Formula, System, Theory, Remark, Mean length of the stretching bonds [Å]
otherwise H-saturated Si(110) surface, "band of the Si-H stretch of SiH bonded to Ge and two Si (one mode per cell) at the reacting site after the step Si2H6(g) → Si2H5* + H* (at two bonded surface atoms (bare Ge and bare Ge)), cell area 1.3 nm²", rev-vdW-DF2, the product may have lower forms, 1.508